DFT results

| Crystal | Space group | Case | Method | Remark | Result | measured |
|---|---|---|---|---|---|---|
| InScN$_{2}$ | P4/nmm | - | PET-OMAD-S (machine-learned potential) | - | formation energy from the elements -0.94 eV atom⁻¹ | - |
| MnP-type PtSi | - | +2% uniaxial strain along [001], other dimensions held | r²SCAN | - | density of electronic states g(E) within roughly 0.2 eV on either side of the Fermi level 0.242 states/eV per atom; strain-induced change in total energy 5.705 meV/atom; tension-positive uniaxial stress 5.729 GPa | - |
| SnPb$_{3}$Ba$_{2}$S$_{6}$ | C2 | - | PET-MAD-S 1.6 (machine-learned potential) | - | formation energy from the elements -1.24 eV atom⁻¹ | - |
| InNiRuZr | F-43m | - | MACE-MPA-0 (machine-learned potential) | - | lowest zone-centre optic mode frequency (negative when imaginary) 154.2 cm^-1 | - |
| Mn$_{2}$PrSi$_{2}$ | I4/mmm | - | PBEsol | - | unit-cell parameter a 3.897 Å; c 10.20 Å; density 6.580 g/cc; avg. NN distance r$_{NN}$ 2.480 Å; avg. distance from Si to its 5 NNs 2.374 Å | a = 4.03, c = 10.559 Å (ThCr2Si2 type, powder, 293 K, neutron diffraction), density = 5.94 g/cm³ (ThCr2Si2 type, powder, 293 K, from lattice constants, neutron diffraction) |
| Cu$_{2}$CaSiP | I4mm | - | r²SCAN | - | formation energy from the elements -0.60 eV atom⁻¹ | - |
| As$_{4}$Se$_{3}$ | R-3m | - | vdW-DF-cx | - | formation energy from the elements -0.10 eV atom⁻¹ | - |
| Ni$_{7}$Mn | Fm-3m | -1.5% biaxial strain in the (001) plane | LDA | - | magnetic moment per atom 0.91 μB per atom | - |
| CuAgIrTi | F-43m | - | HSE06 | - | lowest zone-centre optic mode frequency (negative when imaginary) 126.2 cm^-1 | - |
| Cu2SnS3 | Cc | at 6 GPa | PET-MAD-S 1.6 (machine-learned potential) | without LO-TO splitting | highest phonon wavenumber at q = 0 (without LO–TO splitting) 386 cm^-1 | - |
| Be$_{3}$HgS$_{3}$Se | R3m | - | vdW-DF2 | - | computed band gap 0.83 eV | - |
| SrBa$_{2}$SeO$_{6}$ | Fm-3m | - | HSE06 | - | computed smallest valence-to-conduction band gap at the same k-point 4.768 eV | - |
| NbGaBa$_{2}$O$_{6}$ | Fm-3m | +3% biaxial strain in the (111) plane, other dimensions held | r²SCAN | without LO-TO splitting | highest phonon wavenumber at q = 0 (without LO–TO splitting) 704 cm^-1 | - |
| cubic CdSe | F-43m | - | r²SCAN | - | arithmetic mean of the Voigt and Reuss shear moduli 15.18 GPa; Young's modulus E in the Hill approximation 41.52 GPa; elastic constant C$_{11}$ 63.28 GPa; elastic constant C$_{12}$ 46.50 GPa; elastic constant C$_{44}$ 22.57 GPa; Γ-point frequency of the computational cell's topmost phonon branch 180.5 cm^-1 | CdSe (F-43m): Young's modulus = 53 GPa (film, on GaSb (211)B substrate, nanoindentation); CdSe (P63mc): shear modulus = 15.3 GPa |
| MgLuNO | Pmma | - | MACE-MPA-0 (machine-learned potential) | - | volume 13.7 Å3/atom | - |
| ZnTa$_{5}$ | P-62m | - | PBEsol | - | computed band gap 0.00 eV | - |